First-principles data

Crystal & System & Functional & Remark & Peak absorption cross section at the oxygen K edge (1st peak out of 3) [Mb] & O K-edge XAS peak cross-section (peak 2 of 3) [Mb] & σ_abs at the 3rd of 3 O K-edge peaks [Mb] \\
\hline
a-InGaZnO₄ model prepared by cooling at 270 K/ps & O atom (neighbours Zn at 2.00 Å (which has 4 O), Ga at 2.01 Å (5 O), In at 2.06 Å (6 O), In at 2.26 Å (5 O)), quenched configuration 3, free of defects, after an energy-lowering rearrangement, broadening width 1 eV, measured ZnO peak used as the energy calibration standard & r²SCAN with a full core hole & not checked against measurements; a learned potential made the glass & 0.85 & 1.01 & 0.38 \\